| Formula | System | Functional | Remark | Result |
|---|---|---|---|---|
| a-In–Ga–Zn–O with cation ratio In:Ga:Zn = 2:1:3 | O atom (neighbours Zn at 2.08 Å (which has 4 O), In at 2.11 Å (4 O), In at 2.11 Å (5 O), In at 2.35 Å (6 O); 1.98 Å from the defect) at an O vacancy (charge +2; the missing O was bonded to 2 In and 2 Zn; nearest metals Zn at 2.1 Å, In at 2.3 Å, In at 2.3 Å, Zn at 2.4 Å and Zn at 3.5 Å), 1 eV smearing, energy calibration from the experimental ZnO peak position | r²SCAN with a full core hole | such values missed their lab check; a learned potential made the glass | onset of the O K-edge absorption (where the cross-section reaches 0.25 Mb) 531.35 eV; centroid of the O K-edge absorption (over 528 to 548 eV) 538.36 eV; peak energy of the O K-edge absorption (1st of 4 peaks) 533.0 eV; peak energy of the O K-edge absorption (2nd of 4 peaks) 536.2 eV; peak energy of the O K-edge absorption (3rd of 4 peaks) 539.2 eV; peak energy of the O K-edge absorption (4th of 4 peaks) 542.9 eV |
| monoclinic HfO2 | N_O-Li_i complex, charge +1, spin 1/2, on the O site with 3 Hf at a mean 2.08 Å, about C1 symmetry, nucleus: O with 3 Hf at 2.07 to 2.15 Å and 1 Li at 2.27 Å, 2.67 Å from the atom with the most spin | r²SCAN on HSE06 geometries | this charge is never the stable one; in a test radical the isotropic part was over 25% off the all-electron value | isotropic ¹⁷O hyperfine coupling a -16.3 MHz; axial ¹⁷O hyperfine coupling b (A∥ = a + 2b) -7.27 MHz |